Calculated properties

compound & symmetry & system & method & remark & isotropic ⁶⁷Zn hyperfine coupling a [MHz] & axial ⁶⁷Zn hyperfine coupling b (A∥ = a + 2b) [MHz] \\
\hline
wurtzite ZnO & P6$_3$mc & vacancy–Si defect pair ($\mathrm{V_{Zn}}$–$\mathrm{Si_{Zn}}$), charge +1, spin 1/2, about C1 symmetry, nucleus: Zn with 4 O at 1.97 to 1.98 Å, 3.56 Å from the atom with the most spin & r²SCAN on HSE06 geometries & the isotropic part lacks core polarization & -3.69 & -0.40 \\
InGaZnO$_4$ & P2/m & Zn on the In site ($\mathrm{Zn_{In}}$), Ga and Zn ordered in rows, charge +1, spin 1, on the In site with 6 O at a mean 2.19 Å, about Cs symmetry, nucleus: Zn with 6 O at 2.05 to 2.24 Å, part of the defect, 2.09 Å from the atom with the most spin & HSE06 & the isotropic part lacks core polarization & -48.7 & -3.51 \\